Simulation summary

## pristine Ru(0001), ordered monolayer of the thiol C6H5F9S (R-SH → RS* + ½ H2, R = 1H,1H,2H,2H-perfluorohexyl), 2.65 × 10¹⁴ molecules/cm², 1 per cell
rev-vdW-DF2 results
number of gauche bonds in the tails: 0 per cell
mean number of bonds to the surface: 3 per molecule
mean bond length from the molecule's S to the surface's Ru: 2.32 Å

## unmodified RuAl (110) surface, ordered monolayer of the thiol C11H24OS (R-SH → RS* + ½ H2, R = 11-hydroxyundecyl), 3.19 × 10¹⁴ molecules/cm², 2 per cell
rev-vdW-DF2 results
remark: r2SCAN+rVV10's magnetism here may be an artefact
number of gauche bonds in the tails: 0 per cell
mean number of bonds to the surface: 2.5 per molecule
mean bond length from the molecule's S to the surface's Ru: 2.34 Å
bond length from the molecule's S to the surface's Al: 2.71 Å

## pristine Au(111), ordered monolayer of the alcohol C4H10O (R-OH → RO* + ½ H2, R = butyl), 3.92 × 10¹⁴ molecules/cm², 2 per cell
rev-vdW-DF2 results
remark: without the herringbone reconstruction
number of gauche bonds in the tails: 0 per cell
mean number of bonds to the surface: 2.5 per molecule
mean bond length from the molecule's O to the surface's Au: 2.32 Å

## bare α-Al2O3(1-102), ordered monolayer of the carboxylic acid C9H18O2 (R-COOH → RCOO* + H*, R = octyl, H* on a surface anion), 2.74 molecules per nm², 2 per cell
rev-vdW-DF2 results
number of gauche bonds in the tails: 0 per cell
mean number of bonds to the surface: 2 per molecule
mean bond length from the molecule's O to the surface's Al: 1.90 Å